With optB86b-vdW, we obtain for the CaPt$_2$AlSi(100) surface in P4/nmm (16.5 Å film) (remark: doubtful: it includes the strain energy of another functional's geometry) an E$_{surf}$ of 1.32 J/m^2. With HSE12s, we obtain for the (11-20) surface of TiNb3C2P2 in P3m1 (6.5 Å film) (remark: doubtful: it includes the strain energy of another functional's geometry) an E$_{surf}$ of 2.76 J/m^2. With GGA-PBEsol, we obtain for the YNiZn$_3$(100) surface in P2$_1$/m (12.1 Å film) an E$_{surf}$ of 1.14 J/m^2. Calculations on the Mg$_7$In$_2$(11-20) surface in P-31m (5.5 Å film) with MACE-MPA-0 (machine-learned potential) (remark: doubtful: the cells may differ in a second way, such as a distortion that only some of them made, so their differences needn't come from the stated change) yield an E$_{surf}$ of 0.57 J/m^2. Calculations on the SrVZnF$_6$(11-20) surface in P312 (5.4 Å film) with PET-OMat-S (machine-learned potential) yield an E$_{surf}$ of 0.54 J/m^2. Calculations on the W$_4$B$_3$(110) surface in C2/m (11.8 Å film) with WC (remark: doubtful: it includes the strain energy of another functional's geometry) yield an E$_{surf}$ of 3.98 J/m^2. Calculations on the RbMnO$_4$(001) surface in Pnma (11.4 Å film) with PET-OMat-S (machine-learned potential) yield an E$_{surf}$ of 0.08 J/m^2. Calculations on the Nb$_2$RhAl$_3$(10-10) surface in P6$_3$/mmc (4.5 Å film) with PET-OMat-S (machine-learned potential) yield an E$_{surf}$ of 1.81 J/m^2.